We ran PBEsol on NaAlGe (sodium aluminum germanide) (#129) and found that its cell length a is 4.151 Å, its c is 7.370 Å, its calculated density is 3.206 g cm⁻³ and its avg. NN distance r$_{NN}$ is 2.783 Å. Experimentally, it has a = 4.163, c = 7.415 Å (anti-PbFCl type, single crystal, single-crystal XRD).

When MgZn3Se2Te2 (P3m1) is calculated with PBEsol, the cell length a is 4.180 Å, the c is 27.65 Å, the calculated density is 5.030 g cm⁻³, the avg. NN distance r$_{NN}$ is 2.527 Å, the minimum first-shell coordination distance d$_{min}$ of Te is 2.592 Å and the distance from tellurium to the furthest atom in its first coordination sphere is 2.788 Å.

We ran PBE on intermetallic NaGdGa$_{6}$ (#123) and found that its cell length a is 4.296 Å, its c is 8.591 Å, its calculated density is 6.269 g cm⁻³, its avg. NN distance r$_{NN}$ is 3.012 Å, its minimum first-shell coordination distance d$_{min}$ of Ga is 3.004 Å and its distance from gallium to the furthest atom in its first coordination sphere is 3.072 Å.

When Al$_{4}$PAsSb$_{2}$ (#160) is calculated with PBE, the cell length a is 4.188 Å, the c is 41.17 Å, the calculated density is 3.644 g cm⁻³ and the avg. NN distance r$_{NN}$ is 2.516 Å.

We ran PBE on Li$_{2}$TaNbO$_{6}$ (lithium tantalum niobium oxide) (#148) and found that its cell length a is 5.210 Å, its c is 13.85 Å, its calculated density is 5.871 g cm⁻³ and its avg. NN distance r$_{NN}$ is 1.999 Å.

When SrCaFe$_{2}$O$_{4}$ (strontium calcium iron oxide) (#139) is calculated with PBE, the cell length a is 5.504 Å, the c is 6.759 Å, the calculated density is 4.921 g cm⁻³ and the avg. NN distance r$_{NN}$ is 2.104 Å.

We ran PBEsol on ZrMoN$_{2}$ (zirconium molybdenum nitride) (#187) (-1% isotropic strain within the (0001) plane) and found that its cell length a is 2.949 Å, its c is 5.640 Å, its calculated density is 8.413 g cm⁻³, its avg. NN distance r$_{NN}$ is 2.170 Å, its minimum first-shell coordination distance d$_{min}$ of Zr is 2.299 Å and its distance from zirconium to the furthest atom in its first coordination sphere is 2.299 Å.

We ran PBEsol on Pd$_{2}$Ni$_{2}$SiGe$_{3}$ (#6) (-2% isotropic strain within the (001) plane) and found that its cell length a is 5.367 Å, its unit-cell edge length b is 3.389 Å, its c is 6.125 Å, its calculated density is 8.588 g cm⁻³, its avg. NN distance r$_{NN}$ is 2.362 Å and its minimum first-shell coordination distance d$_{min}$ of Pd is 2.364 Å.

We ran r²SCAN on Ta$_{2}$Nb$_{2}$VMoN$_{6}$ (#174) and found that its cell length a is 5.156 Å, its c is 5.729 Å, its calculated density is 9.803 g cm⁻³ and its avg. NN distance r$_{NN}$ is 2.058 Å.

When lithium indium oxide (#141) is calculated with PBE, the cell length a is 4.375 Å, the c is 9.521 Å, the calculated density is 5.605 g cm⁻³, the avg. NN distance r$_{NN}$ is 2.194 Å, the minimum first-shell coordination distance d$_{min}$ of Li is 2.194 Å and the distance from lithium to the furthest atom in its first coordination sphere is 2.194 Å. As measured, it has a = 4.3, c = 9.32 Å (tetragonal α-LiFeO2 structure).

We ran PBEsol on strontium lanthanum gallate (#107) (-0.75% isotropic strain within the (110) plane) and found that its cell length a is 3.838 Å, its c is 12.39 Å, its calculated density is 6.557 g cm⁻³, its avg. NN distance r$_{NN}$ is 2.093 Å, its minimum first-shell coordination distance d$_{min}$ of La is 2.340 Å and its distance from lanthanum to the furthest atom in its first coordination sphere is 2.749 Å. In the lab, unstrained SrLaGaO4 (K2NiF4 type, I4/mmm) shows a density of 6.388 g/cm³.

When Ga$_{2}$B$_{2}$N$_{3}$P (#25) (at p = 6 GPa) is calculated with PBE+D3(BJ), the cell length a is 2.629 Å, the unit-cell edge length b is 2.836 Å, the c is 11.06 Å, the calculated density is 4.712 g cm⁻³, the avg. NN distance r$_{NN}$ is 1.732 Å and the minimum first-shell coordination distance d$_{min}$ of Ga is 1.841 Å.